First-principles data

Within r2SCAN+rVV10, the (01-18) surface of In3Te2 in R-3m is found to have a work function of 4.35 eV.
the (010) Ag1 Rb1 Se2 Te1 Zr1 surface in Cmcm, #63 was studied in r2SCAN+rVV10, where its work function equals 1.95 eV.
A (20-21)-oriented surface of nickel copper arsenide NiCuAs2 in P-3m1, #164 (spin-paired calculation) was studied in DFT-r2SCAN, where its work function equals 4.91 eV.
A (100)-oriented surface of cobalt silicide CoSi4 in I4/mmm, #139 (spin-paired calculation) was studied in DFT-r2SCAN, where its work function equals 4.74 eV.
A (102)-oriented surface of cobalt silicide Co5Si in Pmmn, #59 was studied in DFT-r2SCAN, where its work function equals 4.96 eV.
The (0001) surface of Ra2P in R-3m was studied in r2SCAN+D4, where its work function equals 2.72 eV.
A (112)-oriented surface of lanthanum copper antimonide LaCuSb2 in P4/nmm, #129 was studied in DFT-r2SCAN, where its work function equals 4.11 eV.
Within r2SCAN+rVV10, a (01-11)-oriented surface of sodium bismuth sulfide Na6BiS2 in P-3m1, #164 is found to have a work function of 2.91 eV.
A (010)-oriented surface of Y5RhSn4 intermetallic in Cmcm, #63 was studied in DFT-r2SCAN, where its work function equals 3.00 eV.
Within DFT-r2SCAN, a (013)-oriented surface of FeIr2 intermetallic in Immm, #71 is found to have a work function of 5.31 eV.
A (211)-oriented surface of potassium nickel phosphide KNi2P4 in I4/mmm, #139 (spin-paired calculation) was studied in DFT-r2SCAN, where its work function equals 4.07 eV.
Within DFT-PBEsol, the (100) B1 C2 La3 N1 surface in Cmcm, #63 is found to have a work function of 2.27 eV.
A (112)-oriented surface of Nb4FeGa intermetallic in P4/mcc, #124 was studied in DFT-r2SCAN, where its work function equals 4.11 eV.
Within DFT-r2SCAN, the (211) surface of ScNi4As2 in P42/mnm (no spin) is found to have a work function of 4.51 eV.
Within DFT-r2SCAN, the (10-14) surface of CrTiN2 in R-3m is found to have a work function of 3.22 eV.
The (010) surface of Mg3Zr4N7 in C2/m was studied in DFT-r2SCAN, where its work function equals 2.37 eV.
Within DFT-PBEsol, a (111)-oriented surface of zirconium silicide Zr2Si3 in Pmmn, #59 is found to have a work function of 4.15 eV.
the (110) B1 N1 Zr4 surface in Imma, #74 was studied in DFT-PBEsol, where its work function equals 3.68 eV.
A (0001)-oriented surface of scandium cobalt aluminum silicide ScCo3Al6Si2 in P6/mmm, #191 was studied in DFT-r2SCAN, where its work function equals 4.17 eV.
A (106)-oriented surface of Ni2PtGa3 intermetallic in P212121, #19 (spin-paired calculation) was studied in DFT-r2SCAN, where its work function equals 4.76 eV.
A (111)-oriented surface of Sc2Os intermetallic in Fd-3m, #227 was studied in DFT-r2SCAN, where its work function equals 2.82 eV.
A (10-11)-oriented surface of scandium gallium telluride Sc2GaTe in P63/mmc, #194 was studied in DFT-r2SCAN, where its work function equals 3.90 eV.
Within DFT-r2SCAN, a (103)-oriented surface of yttrium molybdenum nitride YMoN2 in Pnma, #62 is found to have a work function of 3.77 eV.
A (001)-oriented surface of tungsten silicide W2Si in P42/mnm, #136 was studied in DFT-r2SCAN, where its work function equals 4.52 eV.